In experiments on FeH (ε' (double hcp), P63/mmc), the saturation moment per atom is 1.1 μB (0 K, approximate, x about 1).
Task: estimate the DFT-r2SCAN result for fcc FeH.
Answer: net spin moment 1.27 μ_B/atom

Q: What does DFT-r2SCAN give for wurtzite-derived Mg2SbN3 (Cmc21)?
A: The net spin moment is 0.00 μ_B/atom.

Task: estimate the DFT-r2SCAN result for triclinic CeHf3O8 (P-1).
Answer: net spin moment 0.00 μ_B/atom

Q: What does DFT-r2SCAN give for orthorhombic Mn3Pt7 (Cmmm)?
A: The net spin moment is 0.00 μ_B/atom.

Q: What does r²SCAN+rVV10 give for monoclinic TeBrCl (P21/c)?
A: The net spin moment is 0.00 μ_B/atom.

Q: What does DFT-r2SCAN give for Cs2V5O13 (I4mm)?
A: The net spin moment is 0.00 μ_B/atom.

Task: estimate the DFT-r2SCAN result for triclinic Ga2Si2O7 (P-1).
Answer: net spin moment 0.00 μ_B/atom

Q: What does r²SCAN+rVV10 give for orthorhombic CdAsP (I212121)?
A: The net spin moment is 0.00 μ_B/atom.

Q: What does r²SCAN+rVV10 give for GaSiO3 (P-31m)?
A: The net spin moment is 0.00 μ_B/atom.

Task: estimate the DFT-r2SCAN result for monoclinic HfNb6Mo2 (C2/m).
Answer: net spin moment 0.00 μ_B/atom

Q: What does DFT-r2SCAN give for LiAg5Au4 (P-1)?
A: The net spin moment is 0.00 μ_B/atom.

Task: estimate the DFT-r2SCAN result for K3SiTe3 (C2/m).
Answer: net spin moment 0.00 μ_B/atom